DFT results

Q: What does DFT (PBEsol) give for YWN3 in R3c, rhombohedral (at 5 GPa)?
A: The calculated bandgap is 1.50 eV.

Task: estimate the DFT-LDA result for NbNiPt in C2/c, monoclinic ((001) biaxial strain, ε = +4.5%).
Answer: calculated bandgap 0.00 eV

Task: estimate the HSE06 hybrid DFT result for LaAuSO2 in P21, monoclinic ((001) biaxial strain, ε = -3.6%).
Answer: calculated bandgap 2.22 eV

Q: What does PBEsol+D3(BJ)-ATM give for L10 VIr (+3.6% [110]/[001] shear strain)?
A: The calculated bandgap is 0.00 eV.